Calculated properties

According to rev-vdW-DF2, an ordered monolayer of the silanetriol C2H8O3Si (O-H* + R-Si(OH)3 → O-Si(OH)2R* + H2O, R = ethyl) on (0001)-oriented α-Al2O3 with a hydroxylated surface (15.3 bridging OH sites/nm²) (molecules packed at 3.41 per nm², 2 to a cell) (remark: not checked against measurements; the silanes aren't cross-linked) has a monolayer formation energy per molecule from the uncoated substrate and the vapor (negative values favorable) of -0.68 eV and a monolayer formation energy per unit area from the uncoated surface and the gas (negative if favourable) of -2.3 eV/nm².

According to RPBE//rev-vdW-DF2, the cleavage of surface-bound acetylacetonate into adsorbed CH3C(O)CHC(CH2)O and one hydrogen adatom on the (10-11) face of Ru (acac: acetylacetonate) has a transition-state energy relative to the adsorbed reactant of 0.17 eV.

According to r²SCAN+rVV10, Y substituting for Hf at the 180° domain wall on (010) in ferroelectric orthorhombic (Pca2_1) Hf0.5Zr0.5O2 (with the tetragonal pattern kept and the polar layers in register, cations ordered in planes that alternate along c, at +1% biaxial strain across the polar axis, charge -1, defect at (0, 0, 0) of the non-polar parent's cell, one defect per 53 Å² of wall) (remark: not checked against measurements; uncorrected for its images' field, which can attract the wall) has a binding energy of the defect to the domain wall, positive for attraction of 0.005 eV and an absolute energy difference between the two domains of 0.000 eV.

At the r2SCAN level, (B, Lu)-codoped w-AlN with B on 8.33% and Lu on 8.33% of cation sites (fully relaxed, single Al40B4Lu4N48 SQS) (remark: not checked against measurements) shows a cell parameter a of 3.124 Å and a cell parameter c of 4.953 Å.